## monoclinic HfO2 [P21/c], Bi on Hf's site
r2SCAN with HSE06 band edges results
remark: a charge may not be stable; such peaks were too low in GaN; this method missed its lab check on levels
free-to-bound emission peak (radiative electron capture, initial q = 0): 3.02 eV

## bixbyite indium oxide [Ia-3], substitutional boron on the oxygen site
r2SCAN with HSE06 band edges results
remark: an unsure finite-size correction; a charge may not be stable; such peaks were too low in GaN
photoluminescence peak energy for radiative recombination of a valence-band hole with the defect in charge state +4: 1.19 eV

## wurtzite GaN [P63mc], Ba on Ga's site
r2SCAN with HSE06 band edges results
remark: such peaks were too low in GaN; this method missed its lab check on levels
free-to-bound emission peak (radiative electron capture, initial q = 0): 1.42 eV

## zincblende gallium phosphide [F-43m], tantalum at an interstitial site
r2SCAN with HSE06 band edges results
remark: a lower state may be missing; such peaks were too low in GaN
free-to-bound emission peak (radiative electron capture, initial q = +2): 1.16 eV

## β-silicon nitride [P6₃/m], substitutional gold on the silicon site
r2SCAN with HSE06 band edges results
remark: such peaks were too low in GaN
free-to-bound emission peak (radiative electron capture, initial q = -1): 2.53 eV

## rhombohedral PZT 50/50 [R3m], chromium at an interstitial site
r2SCAN with HSE06 band edges results
remark: a lower state may be missing; such peaks were too low in GaN
photoluminescence peak energy for radiative recombination of a valence-band hole with the defect in charge state +2: 1.41 eV

## Cu2O [Pn-3m], Sn on Cu's site
r2SCAN with HSE06 band edges results
remark: such peaks were too low in GaN
photoluminescence peak energy for radiative recombination of a valence-band hole with the defect in charge state 0: 1.40 eV

## B-tantalum pentoxide, substitutional tungsten on the tantalum site
r2SCAN with HSE06 band edges results
remark: such peaks were too low in GaN
photoluminescence peak energy for radiative recombination of a valence-band hole with the defect in charge state 0: 2.82 eV

## zinc-blende BP [F-43m], interstitial Ti
r2SCAN with HSE06 band edges results
remark: a lower state may be missing; such peaks were too low in GaN
free-to-bound emission peak (radiative electron capture, initial q = +2): 1.46 eV

## sapphire (alumina), substitutional lithium on the aluminum site
r2SCAN with HSE06 band edges + a polaron self-interaction correction results
remark: such peaks were too low in GaN
free-to-bound emission peak (radiative electron capture, initial q = -1): 4.27 eV

## diamond (carbon), cobalt substitutional
r2SCAN with HSE06 band edges results
remark: such peaks were too low in GaN; this method missed its lab check on levels
free-to-bound emission peak (radiative electron capture, initial q = +1): 2.84 eV

## 3C-silicon carbide, substitutional cobalt on the carbon site
r2SCAN with HSE06 band edges results
remark: such peaks were too low in GaN; this method missed its lab check on levels
free-to-bound emission peak (radiative electron capture, initial q = +2): 1.29 eV

## rhombohedral indium gallium zinc oxide [R3m], substitutional manganese on the gallium site
r2SCAN with HSE06 band edges results
remark: such peaks were too low in GaN; this method missed its lab check on levels
free-to-bound emission peak (radiative electron capture, initial q = +1): 1.01 eV

## orthorhombic disilicon dinitride oxide [Cmc2₁], phosphorus at an interstitial site
r2SCAN with HSE06 band edges results
remark: a lower state may be missing; such peaks were too low in GaN
photoluminescence peak energy for radiative recombination of a valence-band hole with the defect in charge state -1: 2.41 eV

## rutile magnesium fluoride, substitutional tungsten on the magnesium site
r2SCAN with HSE06 band edges results
remark: an unsure finite-size correction; such peaks were too low in GaN
free-to-bound emission peak (radiative electron capture, initial q = +2): 4.41 eV

## ferroelectric lithium tantalate, substitutional zinc on the tantalum site
r2SCAN with HSE06 band edges + a polaron self-interaction correction results
remark: such peaks were too low in GaN
free-to-bound emission peak (radiative electron capture, initial q = -2): 2.32 eV

## bixbyite dysprosium oxide, substitutional calcium on the dysprosium site, 8a site, CN = 6 (O), d_avg = 2.28 Å
r2SCAN with HSE06 band edges + a polaron self-interaction correction results
remark: such peaks were too low in GaN; this method missed its lab check on levels
free-to-bound emission peak (radiative electron capture, initial q = 0): 3.47 eV

## cubic SrTiO3 [Pm-3m], Fe on Sr's site
r2SCAN with HSE06 band edges results
remark: such peaks were too low in GaN; this method missed its lab check on levels
free-to-bound emission peak (radiative electron capture, initial q = +2): 1.00 eV

## CuAu-ordered GaAlAs2 [P-4m2], P on Al's site, an ordered alloy
r2SCAN with HSE06 band edges results
remark: such peaks were too low in GaN
free-to-bound emission peak (radiative electron capture, initial q = +2): 0.87 eV

## triclinic HZO [P-1], substitutional hydrogen on the oxygen site, chemically ordered alloy, 2i lattice site, neighbour shell of 1 Hf, 2 Zr and 1 O with mean radius 2.20 Å
r2SCAN with HSE06 band edges + a polaron self-interaction correction results
remark: the carriers may be the host's own; a charge may not be stable; such peaks were too low in GaN; this method missed its lab check on levels
photoluminescence peak energy for radiative recombination of a valence-band hole with the defect in charge state 0: 4.05 eV

## zircon-type ZrSiO₄, substitutional chlorine on the oxygen site
r2SCAN with HSE06 band edges results
remark: such peaks were too low in GaN; this method missed its lab check on levels
photoluminescence peak energy for radiative recombination of a valence-band hole with the defect in charge state -1: 3.12 eV

## cubic magnesium oxide [Fm-3m], silver at an interstitial site
r2SCAN with HSE06 band edges results
remark: a lower state may be missing; an unsure finite-size correction; such peaks were too low in GaN
free-to-bound emission peak (radiative electron capture, initial q = +2): 4.25 eV

## wurtzite AlN [P63mc], C on Al's site
r2SCAN with HSE06 band edges results
remark: such peaks were too low in GaN; this method missed its lab check on levels
photoluminescence peak energy for radiative recombination of a valence-band hole with the defect in charge state 0: 2.60 eV

## rutile titanium dioxide [P4₂/mnm], substitutional nitrogen on the oxygen site
r2SCAN with HSE06 band edges results
remark: such peaks were too low in GaN; this method missed its lab check on levels
free-to-bound emission peak (radiative electron capture, initial q = 0): 1.05 eV

## cristobalite-like germanium diselenide [I-42d], substitutional hafnium on the germanium site
r2SCAN+rVV10 with HSE06 band edges results
remark: such peaks were too low in GaN
photoluminescence peak energy for radiative recombination of a valence-band hole with the defect in charge state -2: 1.11 eV

## monoclinic boron carbide [Cm], tantalum at an interstitial site
r2SCAN with HSE06 band edges results
remark: a lower state may be missing; a charge may not be stable; such peaks were too low in GaN
photoluminescence peak energy for radiative recombination of a valence-band hole with the defect in charge state 0: 2.16 eV

## α-quartz silica, substitutional erbium on the silicon site
r2SCAN with HSE06 band edges + a polaron self-interaction correction results
remark: such peaks were too low in GaN; this method missed its lab check on levels
free-to-bound emission peak (radiative electron capture, initial q = 0): 3.95 eV

## fluorite calcium fluoride, substitutional vanadium on the calcium site
r2SCAN with HSE06 band edges results
remark: such peaks were too low in GaN; this method missed its lab check on levels
photoluminescence peak energy for radiative recombination of a valence-band hole with the defect in charge state 0: 3.56 eV

## α-arsenic triselenide, substitutional silicon on the selenium site, 4e Wyckoff site, 2 As neighbours, mean distance 2.43 Å
r2SCAN+rVV10 with HSE06 band edges results
remark: a charge may not be stable; such peaks were too low in GaN
photoluminescence peak energy for radiative recombination of a valence-band hole with the defect in charge state -1: 0.52 eV

## 3R-molybdenum disulfide [R3m], substitutional nickel on the molybdenum site
r2SCAN+rVV10 with HSE06 band edges results
remark: such peaks were too low in GaN; this method missed its lab check on levels
free-to-bound emission peak (radiative electron capture, initial q = 0): 0.82 eV

## tetragonal GeSi₃ [P-4m2], substitutional nickel on the germanium site, ordered phase of the alloy
r2SCAN with HSE06 band edges results
remark: such peaks were too low in GaN; this method missed its lab check on levels
photoluminescence peak energy for radiative recombination of a valence-band hole with the defect in charge state -1: 0.55 eV

## alpha-arsenic telluride, substitutional silicon on the arsenic site, 4i Wyckoff site, 6 Te neighbours, mean distance 2.87 Å
r2SCAN+rVV10 with HSE06 band edges results
remark: a charge may not be stable; such peaks were too low in GaN; this method missed its lab check on levels
photoluminescence peak energy for radiative recombination of a valence-band hole with the defect in charge state -1: 0.40 eV